At the r2SCAN level, rhombohedral Fe17Th2H3 in R-3m shows a H 1s electron count per atom (filled states) of 1.2 and a DOS-weighted average of E − EF over occupied H 1s states of -6.66 eV.
At the r²SCAN+rVV10 level, C8H9NS in P21/c shows a Vzz at the N nucleus of -5.28 ×10²¹ V/m², an electric field gradient asymmetry η at the nitrogen nucleus of 0.31, an abs(CQ) for N of 2.61 MHz, a highest-frequency N NQR line of 2.16 MHz, a Vzz at the S nucleus of 18.1 ×10²¹ V/m² and an electric field gradient asymmetry η at the sulfur nucleus of 0.97.
According to HSE06, orthorhombic Cd2Ag2KF7 in Imm2 has a calculated minimum direct band gap of 3.65 eV and a calculated band gap with SOC of 2.58 eV.
According to r2SCAN, orthorhombic Bi2Rh2Y in Pmmn has a L* of 77, a CIELAB a* of 2, a b* of 5 and a CIELAB chroma C* of 5.